Computed values

Calculations on BH* → B* + H* on F-precovered Rh(111) (13.9 F/nm²) (1.01 nm² cell) with RPBE//rev-vdW-DF2 (remark: an adsorbed state may be short-lived; only an estimate, as no saddle converged) yield a forward barrier E_a,fwd, referenced to the adsorbed reactant of 2.21 eV.